At the r²SCAN level, In₂PdAu₃ in #156 shows a calculated band gap of 0.00 eV.
At the LDA level, PbSnAlLiO₆ in #146 shows a calculated band gap of 1.44 eV.
At the HSE06+D3 level, Bi4As2Se3 in P-3m1 (-1.5% uniaxial strain along [1-100]) shows a calculated band gap of 0.75 eV.
At the HISS level, 1T-vanadium(IV) selenide (at a pressure of 0.5 GPa) shows a calculated band gap of 0.00 eV.